{"compound": "Al3Sc", "space_group": "Pm-3m", "system": "free-standing 3.03 nm thick (110) film, 21 atomic layers, both faces Al-terminated", "method": "PBEsol on rescaled r²SCAN geometries", "remark": "this method missed its lab check on elements' work functions", "work function [eV]": 4.08}
{"compound": "bare (110) face of RuAl", "system": "Ga atom (in CH3Ga; bonded to C, and to 2 Ru of the surface) of reacted GaMe3 (split into CH3Ga (on Ru), CH3 (on Ru) and CH3 (on Al and Ru)), surface concentration Γ = 1.00 nm⁻²", "method": "r²SCAN ΔSCF on r²SCAN+rVV10 geometries", "remark": "not checked against measurements; other products may be lower", "core-level Ga 2p3/2 binding-energy shift (relative to Ga bonded to 3 C in gaseous GaMe3, after adding the adsorbate-free surface's work function) [eV]": -2.27, "initial-state part of the Ga 2p3/2 shift (relative to Ga bonded to 3 C in gaseous GaMe3, after adding the adsorbate-free surface's work function) [eV]": 1.01, "final-state (screening) part of the Ga 2p3/2 shift (relative to Ga bonded to 3 C in gaseous GaMe3, after adding the adsorbate-free surface's work function) [eV]": -3.28}
{"compound": "hydroxylated alpha-Al2O3 (0001) surface with 15.3 bridging OH groups per square nanometre", "system": "reaction O-H* + Si2Cl6 → O-Si(SiCl3)Cl2* + HCl (first ligand exchange; SiCl3 = trichlorosilyl), 1.37 nm² simulation cell", "method": "HSE06-D3(BJ)//r²SCAN+rVV10", "remark": "r2SCAN+rVV10 missed its lab check on barriers", "transition-state energy (relative to the separated reactants) [eV]": 0.02}
{"compound": "δ′-Al3Li", "lab value": "a = 4.01 Å (δ' (L1_2), precipitate in Al-Li alloys)", "method": "PBEsol", "lattice constant a [Å]": 4.000}
{"compound": "wurtzite Al0.67Sc0.33N with 16.7% B on the cation sublattice", "system": "fully relaxed Al24Sc16B8N48 supercell, one special quasi-random structure", "method": "r²SCAN+rVV10", "volume per cation site [Å³]": 21.72, "c/a ratio": 1.505, "mean internal parameter u": 0.4084}
{"compound": "Al(CH3)3 adsorbed on Mo(110) precovered with 5.3 Br per nm²", "system": "1.12 nm² cell", "method": "r²SCAN+rVV10//rev-vdW-DF2", "remark": "the same calculation in rev-vdW-DF2 missed its lab check on clean surfaces; the layer rearranges into a higher form than its reference, and a lower one may exist; an adsorbed state may be short-lived", "adsorption energy (negative if bound) [eV]": -1.30, "change in adsorption energy from the clean surface (positive if weaker) [eV]": 0.86}
{"compound": "NF3 adsorbed on bare Ge(100), with buckled dimers (p(2×2))", "system": "coverage 0.78 per nm², intact", "method": "rev-vdW-DF2//r²SCAN+rVV10", "remark": "the same calculation in r2SCAN+rVV10 missed its lab check; at best metastable, as a reacted form is lower in r2SCAN+rVV10", "adsorption energy (negative if bound) [eV]": -0.17}
{"compound": "Zr2Si", "space_group": "I4/mcm, tetragonal", "system": "vacancy-mediated Zr self-diffusion jump, hop length 3.38 Å, hop vector (-0.32, 0, -0.5) in units of the lattice vectors a, b, c", "method": "PBEsol", "remark": "not checked against measurements; not relaxed in its magnetic state", "energy barrier [eV]": 2.72}
{"compound": "SiH3N(C(CH3)(NCH(CH3)2))(CH(CH3)2) adsorbed at the CoSi(100) facet with mixed cobalt and silicon termination", "method": "rev-vdW-DF2", "remark": "some starts fell apart, so it may be short-lived", "longest C-N bond length within the adsorbate [Å]": 1.54, "N-Si bond length within the adsorbate [Å]": 1.93, "longest Si-H bond length within the adsorbate [Å]": 1.82}
{"compound": "amorphous phase of In-Ga-Zn-O with 4:1:1 cation stoichiometry", "system": "O atom (bonded to 3 In; 2.81 Å from the defect) at interstitial H (charge +1; as a hydroxyl; nearest metals In at 2.6 Å, Zn at 2.6 Å, In at 2.7 Å, In at 2.8 Å and Ga at 3.2 Å)", "method": "r2SCAN", "remark": "such values missed their lab check; a learned potential made the glass", "quadrupole coupling C_Q of ¹⁷O [MHz]": 6.04, "field-gradient asymmetry η": 0.60}
{"compound": "aqueous cleavage of the Si-O bond of Si(OH)2-O in the ring Si(OH)2O(SiH2O) (a cluster model of strained SiO2) by F⁻", "system": "1 M etchant, 3 more waters treated explicitly, associative channel", "method": "r²SCAN-D4/SMD//B3LYP-D4", "remark": "this method missed its lab check", "Gibbs energy of the reactant complex relative to the separated reactants (25 °C) [kJ/mol]": -0.8, "Gibbs energy of the first transition state relative to the separated reactants (Si-F forms, 25 °C) [kJ/mol]": 15.9, "Gibbs energy of the intermediate relative to the separated reactants (adduct, 25 °C) [kJ/mol]": -34.8, "Gibbs energy of the second transition state relative to the separated reactants (Si-O breaks, 25 °C) [kJ/mol]": -35.0, "Gibbs energy of the product complex relative to the separated reactants (25 °C) [kJ/mol]": -85.1}
{"compound": "amorphous phase of In-Ga-Zn-O with 2:1:1 cation stoichiometry", "system": "O atom (bonded to 2 In, 1 Ga and 1 Zn; 3.82 Å from the defect) at interstitial H (charge -1; as a hydroxyl; nearest metals Zn at 2.1 Å, Zn at 2.3 Å, Ga at 2.3 Å, In at 2.7 Å and In at 3.0 Å)", "method": "r2SCAN", "remark": "not checked against measurements; a learned potential made the glass; it may ionize in a larger cell; metals trap two of the electrons, and in HSE06 such forms are almost never as stable as charge +1; without the cell's charged background, about 0.2 eV higher per unit of positive charge; with the core hole its sign may differ", "initial-state O 1s binding-energy shift (relative to its element's mean in the defect-free film) [eV]": 0.15, "initial-state O 1s binding-energy shift (relative to the same atom without the defect) [eV]": 0.44}
{"compound": "step with initial state cyclo[CCCH2CH2CCCH2CH]* and final state CCH2CH2CCCH2CHC* on Ru (0001)", "method": "optB88-vdW//rev-vdW-DF2", "remark": "not checked against measurements", "reaction energy (each species adsorbed separately) [eV]": -0.97}
{"compound": "Cl-terminated Si(100)-(2×1) (one Cl per dimer atom)", "system": "Cl atom (bonded to Al; one of 3 alike) of intact adsorbed AlCl3, surface concentration Γ = 0.85 nm⁻²", "method": "PBEsol ΔSCF on r²SCAN+rVV10 geometries", "remark": "not checked against measurements", "core-level Cl 2p3/2 binding-energy shift (relative to Cl bonded to Al in gaseous AlCl3) [eV]": -2.30}
{"compound": "Cs5Hg19", "space_group": "I4/m, tetragonal", "system": "r²SCAN geometry", "method": "r2SCAN", "mean Fermi velocity [×10⁵ m/s]": 4.62}
{"compound": "gaseous SiMeCl⁻", "system": "doublet, anion of: chloro(methyl)silicon", "method": "ωB97X-D3(BJ)", "Hirshfeld charge on the Si atom [e]": -0.34, "Hirshfeld charge on the methyl ligand [e]": -0.29, "Hirshfeld charge on the Cl atom [e]": -0.37, "Hirshfeld spin population on the Si atom": 0.83, "Hirshfeld spin population on the methyl ligand": 0.10, "Hirshfeld spin population on the Cl atom": 0.07}
{"compound": "rutile SnO2(110), hydroxylated with 4.7 terminal OH/nm² and 4.7 bridging OH/nm²", "system": "reaction OH* + CF3COOH → O2CCF3* + H2O (surface group's replacement), 1.29 nm² simulation cell", "method": "r²SCAN+rVV10", "remark": "not checked against measurements; sensitive to the slab's thickness", "adsorption energy before reaction (negative if bound) [eV]": -0.88, "reaction energy (from the separated reactants to the separated products) [eV]": -0.14, "reaction energy (from the separated reactants to the separated products, at the best site found) [eV]": -0.38, "reaction energy (from the separated reactants to the adsorbed products, before desorption) [eV]": -0.82, "desorption energy of the gaseous product [eV]": 0.68}
{"compound": "an O vacancy in amorphous In-Ga-Zn oxide (In:Ga:Zn = 2:1:3)", "system": "162-atom sample no. 2, Fermi level at the conduction band minimum, against ½O2", "method": "HSE06", "remark": "a learned potential made the glass; not checked against measurements; corrected for the glass's own relaxation", "lowest formation energy plus long-range migration barrier (charge +2) [eV]": 2.70}
{"compound": "interstitial H in amorphous In-Zn oxide (In:Zn = 2:1)", "system": "168-atom sample no. 6", "method": "HSE06", "remark": "a learned potential made the glass; the activation energy is too high, to judge by measurements", "long-range migration barrier from the deepest site (charge +1) [eV]": 1.11}
{"compound": "Mo2N", "space_group": "I41/amd, tetragonal", "system": "Ni impurity, chemical-potential range limited by precipitation of the pure elements or by vacancies forming spontaneously, without other compounds as competing phases", "method": "r2SCAN", "remark": "not checked against measurements; the host's order may not be its lowest; the perfect host can distort, which makes this less sure; a lower, rearranged form of the interstitial may be missing; this route is in doubt", "equilibrium activation energy of diffusion as an interstitial, from its most stable site (Mo-rich) [eV]": 4.37, "equilibrium activation energy of diffusion as an interstitial, from its most stable site (N-rich) [eV]": 4.39}
{"compound": "alpha-quartz SiO2", "system": "O-O pair (O_i–O_i), charge -2, atom: O with 2 Si at 1.58 to 1.75 Å, 2.4 Å from the defect", "method": "r2SCAN", "Bader charge of O (ground state) [e]": -1.59, "change in the Bader charge of O (from the perfect crystal) [e]": 0.03}
{"compound": "one Rh atom on free-standing monolayer 1H-MoS2 with one S vacancy in the upper face", "method": "RPBE on r²SCAN+rVV10 geometries", "remark": "not checked against measurements", "barrier to pass through the sheet from where it lands (from above) [eV]": 4.99, "barrier to pass through the sheet from where it lands (from below) [eV]": 3.52}
{"compound": "CsCl-type LaMg", "system": "r²SCAN geometry", "method": "r²SCAN+SOC", "ballistic conductance per area (across the (001) plane) [×10¹⁵ S/m²]": 0.408, "ballistic conductance per area (across the (110) plane) [×10¹⁵ S/m²]": 0.471, "ballistic conductance per area (across the (111) plane) [×10¹⁵ S/m²]": 0.493}
{"compound": "monoclinic HfO2", "system": "Ni incorporated on the Hf sublattice (NiHf), charge -2, spin 1, about C1 symmetry, nucleus: O with 1 Ni at 1.97 Å and 2 Hf at 1.97 to 2.06 Å, 1.97 Å from the atom with the most spin", "method": "HSE06", "isotropic ¹⁷O hyperfine coupling a [MHz]": -24.2, "axial ¹⁷O hyperfine coupling b (A∥ = a + 2b) [MHz]": -4.96, "quadrupole coupling eQVzz/h of ¹⁷O [MHz]": -1.06, "field-gradient asymmetry η": 0.48, "net spin on the atom (in its Voronoi cell) [electrons]": 0.047, "net s spin on the atom (in its PAW sphere) [electrons]": 0.006}